compound & symmetry & theory & remark & magnetic moment [μB per atom] \\
\hline
Sc2V6Ru16ZnGe3Sb4 & R-3m & r2SCAN & - & 0.0 \\
TeSe2 & P31, No. 144 & r²SCAN+D4 & - & 0.0 \\
Au3SeF & P3m1 & r²SCAN+rVV10 & - & 0.0 \\
CuNiCoSnS4 & Cm, No. 8 & r²SCAN+rVV10 & - & 0.0 \\
Mg2ZrAu & P-3m1 & r2SCAN & the magnetic order is undecided & 0.0 \\
Cs16Ni7MnF48 & Fm-3m, No. 225 & r²SCAN+U & the magnetic order is undecided & 0.0 \\
calcium indate & Cmcm, No. 63 & r2SCAN & - & 0.0 \\
AlCr2TiN4 & P4/mmm, No. 123 & r2SCAN & - & 0.0 \\
BaNiInO4 & R-3, No. 148 & r²SCAN+U & - & 0.0 \\
Zr8CoPd6Au2Pb8 & P-42m, No. 111 & PBEsol & the magnetic order is undecided & 0.0 \\
Ca3Sn & Pm-3m, No. 221 & PBEsol & - & 0.0 \\
Co3Au & P3, No. 143 & r2SCAN & - & 1.4 \\
WOs & Pm-3m, No. 221 & r2SCAN & - & 0.0 \\
MgCoTe3 & P21/m, No. 11 & r²SCAN+rVV10 & - & 0.0 \\
AgGeSiTe4 & Pbcm, No. 57 & r²SCAN+rVV10 & - & 0.0 \\
Ti2MnFeRuCu & P4/nmm & r2SCAN & the magnetic order is undecided & 0.0 \\
Ni2ZrS4 & P3m1, No. 156 & r²SCAN+rVV10 & - & 0.0 \\
CrCoNiCuH4 & I-4m2, No. 119 & r2SCAN & - & 0.6 \\
Sc2S5 & Fmmm, No. 69 & r²SCAN+rVV10 & - & 0.0 \\
Zr3Mo2Co2Si2 & Pnma, No. 62 & r2SCAN & the magnetic order is undecided & 0.0 \\
Rb3PbO & R-3m, No. 166 & r²SCAN+rVV10 & - & 0.0 \\
Ba4Ni5Ti4O20 & P3m1, No. 156 & r²SCAN+U & - & 0.0 \\
BaCuZnF7 & P21/m, No. 11 & r2SCAN & - & 0.0 \\
LiNi & P-6m2, No. 187 & r2SCAN & - & 0.0 \\
Li6Ni2CuN3 & C2/m & r2SCAN & - & 0.0 \\
AlTiN & R3m, No. 160 & r2SCAN & the magnetic order is undecided & 0.0 \\
SnMoO4 & P213, No. 198 & r²SCAN+rVV10 & - & 0.0 \\
La2HfO4 & P3m1, No. 156 & r2SCAN & the magnetic order is undecided & 0.1 \\
Sr2Ga2Te5 & Pbca, No. 61 & r2SCAN & - & 0.0 \\
ZnV3O7 & Pnma, No. 62 & r²SCAN+U & - & 0.3 \\
La8Fe4Ti4P3N12S & P4mm, No. 99 & r2SCAN & - & 0.0 \\
MgZrAs2Se6 & Pc & r²SCAN+rVV10 & - & 0.0 \\